Simulation summary

wurtzite GaN [P63mc], Mn on Ga's site next to S on N's site, charge 0, spin 5/2, about Cs symmetry, nucleus: N with 3 Ga at 1.91 Å and 1 Mn at 2.03 Å, 2.03 Å from the atom with the most spin; PBEsol on HSE06 geometries; ¹⁴N isotropic hyperfine coupling constant 0.39 MHz; ¹⁴N anisotropic hyperfine constant b (A∥ = a + 2b) 0.31 MHz; CQ(¹⁴N) -1.51 MHz; N↑ − N↓ in the atom's Voronoi cell 0.102 electrons
AlN (aluminium nitride), vacancy–Hf complex (V(Al)–Hf(Al)), charge -1, spin 1/2, about C1 symmetry, nucleus: N with 4 Al at 1.88 to 1.90 Å, 2.89 Å from the atom with the most spin; HSE; ¹⁴N isotropic hyperfine coupling constant 4.21 MHz; ¹⁴N anisotropic hyperfine constant b (A∥ = a + 2b) 1.94 MHz; CQ(¹⁴N) -0.05 MHz; N↑ − N↓ in the atom's Voronoi cell 0.033 electrons; s contribution to the site's PAW-sphere spin magnetisation 0.002 electrons; p-projected spin magnetization within the atom's PAW sphere 0.024 electrons
h-boron nitride [P63/mmc, no. 194], O–Mg complex (O(N)–Mg(B)), at the measured lattice, charge +1, spin 1/2, about Cs symmetry, nucleus: N with 3 B at 1.44 to 1.45 Å, 2.43 Å from the atom with the most spin, mean of 2 alike, the lower in isotropic coupling's size of 2 such; DD-PBE0 on HSE06 geometries; ¹⁴N isotropic hyperfine coupling constant 5.05 MHz; ¹⁴N anisotropic hyperfine constant b (A∥ = a + 2b) 1.71 MHz; N↑ − N↓ in the atom's Voronoi cell 0.027 electrons